Computed values

Sn:ZrO2 in the antipolar Pbca phase, 6.25 cation% Sn (Zr30Sn2O64 SQS supercell, one configuration, matched to the polar phase's (001) plane at -2% biaxial strain, own lowest-energy orientation) was studied in r2SCAN+rVV10, where its Sn effective coordination number equals 6.8, its average first-shell bond length of Sn equals 2.133 Å, its Zr effective coordination number equals 6.8, its average first-shell bond length of Zr equals 2.151 Å, its O effective coordination number equals 3.4 and its average first-shell bond length of O equals 2.147 Å.

Within DFT (LDA), wurtzite GaN co-doped with Ca (16.7% of cation sites) and Si (16.7% of cation sites) (biaxially strained (0%) (0001) film, single Ga32Ca8Si8N48 SQS, coherent polarization reversal through the layered hexagonal phase) (remark: not checked against measurements) is found to have a polarisation switching barrier of 491.7 meV per formula unit, an E_reversed − E_initial (dopants fixed in place) of -2.5 meV per formula unit and a c-axis spontaneous polarization, half the polarization change on switching of 129.6 μC/cm2.

One triplet O2 molecule in amorphous HfAl2O5 (at one cell's bottleneck, in a ring of 4 Al, 1 Hf and 5 O atoms, centred 1.74 Å from the nearest atom of the undisturbed glass, closest contact O to O 2.27 Å, at the transition state) was studied in r2SCAN+rVV10 (remark: a learned potential made the glass; the search can miss sites where the gas takes an electron or reacts; for the intact gas, which may also react with the glass), where its highest harmonic vibrational wavenumber of the guest in the rigid glass equals 1390 cm^-1, its 2nd highest harmonic frequency from the guest-only partial Hessian equals 420 cm^-1, its 3rd highest guest harmonic frequency in the frozen-host approximation equals 340 cm^-1, its harmonic wavenumber ν̃ of the 4th highest guest mode in a rigid glass matrix equals 310 cm^-1 and its harmonic wavenumber ν̃ of the 5th highest guest mode in a rigid glass matrix equals 230 cm^-1.

Within r2SCAN molecular dynamics, the O primary knock-on atom (PKA) in HfO2 (m-phase (baddeleyite, a < b < c, β = 99°), PKA coordinated by 3 Hf, 192 atoms, T = 0 K, recoil along [0.28 -0.91 -1] at 45° to a bonded-neighbour direction, passing 0.3 Å from the O atom 2.5 Å downrange, one trajectory, E_PKA = 39.1 eV) (remark: the pseudopotentials are a few % off in the closest collision) is found to have an E_pot(t = 27.53 fs) − E_pot(perfect crystal) of 14.15 eV, an E_pot(t = 41.39 fs) − E_pot(perfect crystal) of 17.11 eV, an E_pot(t = 61.7 fs) − E_pot(perfect crystal) of 26.13 eV, an E_pot(t = 92.96 fs) − E_pot(perfect crystal) of 24.70 eV, an E_pot(t = 140.1 fs) − E_pot(perfect crystal) of 22.52 eV and an E_pot(t = 209.31 fs) − E_pot(perfect crystal) of 17.25 eV.

Within r2SCAN on HSE06 geometries, Rh on Ti's site in rutile TiO2 in P42/mnm (charge +2, spin 3/2, about C2 symmetry, nucleus: O with 3 Ti at 1.94 to 1.99 Å, 3.44 Å from the atom with the most spin, mean of 2 alike) (remark: the ground state is unsure) is found to have a net unpaired spin inside the atomic Voronoi polyhedron of 0.042 electrons.

Within HISS, interstitial H in amorphous In-W oxide (In:W = 5:1) (mean over sites) (remark: a learned potential made the glass; not checked against measurements; single trapped electrons weren't searched, and may be lower in hybrids) is found to have a (1+/1-) CTL below the CBM of -0.11 eV, a thermodynamic transition level ε(+1/-1) measured downwards from the CBM, after any downhill hop in each charge state of -0.08 eV and a +1/-1 charge-state transition level measured downward from the CBM (non-hydride configurations excluded at -1) of -0.45 eV.

Within DD-PBE0 on HSE06 geometries, a boron–phosphorus defect pair (BC–PSi) in 4H-SiC in #186 (4H, q = +1, S = 1/2, C(k) and Si(k) sites, approximately C1 symmetry) is found to have a total boron spin population of 0.28 electrons, a total carbon spin population of 0.55 electrons, a total phosphorus spin population of 0.01 electrons and a total silicon spin population of 0.17 electrons.

SiOC(CF3)(CHC(CF3)(O))(ads) on Ir(100) was studied in optB88-vdW//rev-vdW-DF2 (remark: the same calculation in rev-vdW-DF2 missed its lab check; some starts fell apart, so it may be short-lived), where its formation energy referenced to gas-phase H2O, CH4, SiH4, HF and H2 equals 5.79 eV.